PBE predicts that ordered Sc0.6In0.4N(110) surface in I4/mmm (6.9-Å-thick slab) has a specific surface energy of 0.9 J/m².
PBEsol gives NaCl-type indium phosphide(001) surface (13.8-Å-thick slab) (remark: doubtful: it includes the strain energy of another functional's geometry) a specific surface energy of 0.5 J/m². Experiment gives InP (F-43m) a surface energy of 0.86 J/m² (single crystal, (110) face, indentation bend fracture).
MEAM (force field) predicts that PdNi(10-10) surface in R-3m (3.8-Å-thick slab) has a specific surface energy of 1.5 J/m².
r2SCAN gives a (100)-oriented surface of low cristobalite (silica) (12.6-Å-thick slab) a specific surface energy of 2.2 J/m². Experimentally, SiO2 (amorphous) has a mean surface energy of 0.27 J/m² (surface enthalpy).
revTPSS gives Cs2TiCl4Br2(110) surface in Imm2 (18.0-Å-thick slab) (remark: doubtful: it includes the strain energy of another functional's geometry) a specific surface energy of 0.0 J/m².
MACE-MPA-0 (machine-learned potential) predicts that ordered CsBr0.5I0.5(110) surface in P4/mmm (9.3-Å-thick slab) has a specific surface energy of 0.2 J/m².
PBEsol gives AuTeI(001) surface in P21/c (10.7-Å-thick slab) a specific surface energy of 0.2 J/m².
PBE gives WSiC2(10-10) surface in P63mc (8.1-Å-thick slab) a specific surface energy of 1.6 J/m².